{"compound": "TiTa3V8", "space_group": "P3m1, No. 156", "system": "neutral vanadium-on-Ta antisite (next to 3 Ta, 1 Ti and 12 V), 36 atoms/cell", "method": "PBEsol", "DOS within ~0.4 eV of EF [states/eV per atom]": 1.202}
{"compound": "Co2HfSi2", "space_group": "I4/mmm, No. 139", "system": "Bi at the Si position (Bi_Si), 10% Bi doping", "method": "r2SCAN", "DOS within ~0.4 eV of EF [states/eV per atom]": 0.545}
{"compound": "Ta4W3Ru", "space_group": "Pmmm, No. 47", "system": "neutral N in an interstitial position (N_i), 32 atoms/cell", "method": "HSE06", "DOS within ~0.4 eV of EF [states/eV per atom]": 0.382}
{"compound": "CaMg3La2Pt4", "space_group": "C222, No. 21", "method": "revTPSS", "DOS within ~0.4 eV of EF [states/eV per atom]": 0.521}
{"compound": "Ru2Rh3Pt2", "space_group": "C2/m, No. 12", "method": "r2SCAN", "DOS within ~0.4 eV of EF [states/eV per atom]": 1.193, "polycrystalline shear modulus in the Voigt-Reuss-Hill approximation [GPa]": 164.8, "VRH-averaged elastic modulus E [GPa]": 416.7, "νH": 0.264, "aggregate compressional wave velocity VP [km/s]": 5.821, "transverse elastic wave velocity in the polycrystal [km/s]": 3.294}
{"compound": "WRu2Al", "space_group": "Fm-3m, No. 225", "method": "AM05", "DOS within ~0.4 eV of EF [states/eV per atom]": 1.033}
{"compound": "AlTaC2", "space_group": "P3m1, No. 156", "system": "Ga at the Al position (Ga_Al), site fraction 1/9", "method": "PBEsol", "DOS within ~0.4 eV of EF [states/eV per atom]": 0.247}
{"compound": "Ca2Au2PSb", "space_group": "P3m1, No. 156", "system": "Bi at the Sb position (Bi_Sb), site fraction 1/9", "method": "vdW-DF-C09", "remark": "doubtful", "DOS within ~0.4 eV of EF [states/eV per atom]": 0.248}
{"compound": "Ba3Zn4Ga2", "space_group": "C2/m", "method": "LDA+SOC", "DOS within ~0.4 eV of EF [states/eV per atom]": 0.879}
{"compound": "Ba6PtSb2", "space_group": "P31m", "system": "Ge substituting for Sb, 1 in 6", "method": "r2SCAN", "DOS within ~0.4 eV of EF [states/eV per atom]": 0.816}
{"compound": "Rh4Al9In3", "space_group": "P1, No. 1", "method": "PBEsol", "DOS within ~0.4 eV of EF [states/eV per atom]": 0.316, "mixing enthalpy with respect to Pnma RhIn3 and Pnma RhAl3 [meV per atom]": 71.51}
{"compound": "Ba2Mg4Sn3Sb", "space_group": "P-4m2, No. 115", "system": "neutral Sn self-interstitial (Sn_i), 40 atoms/cell", "method": "PBEsol", "remark": "doubtful", "DOS within ~0.4 eV of EF [states/eV per atom]": 0.238}